We ran revTPSS on ScAl3N4 (Amm2) (C2 order) and found that its onset energy of strong light absorption (abs. coeff. 10/μm) is 3.977 eV, its reflectance at 589 nm is 17.88 %, its real refractive index (589 nm) is 2.465, its optical extinction coefficient at a wavelength of 589 nm is 0.000, its real refractive index (193 nm) is 2.312 and its optical extinction coefficient at a wavelength of 193 nm is 1.375.